## PtSe2 on PtSTe
r2SCAN+rVV10 with HSE06 band edges results
CBO (PtSe2 relative to PtSTe): -0.148 eV

## MgBr2 on HfS3
r2SCAN+rVV10 with HSE06 band edges results
CBO (MgBr2 relative to HfS3): 2.47 eV

## LaOI on phosphorene
r2SCAN+rVV10 with HSE06 band edges results
CBO (LaOI relative to phosphorene): 1.33 eV

## TiNBr on In2Se3-tet
r2SCAN+rVV10 with HSE06 band edges results
remark: unreliable, as it has next to no gap
CBO (TiNBr relative to In2Se3-tet): -1.06 eV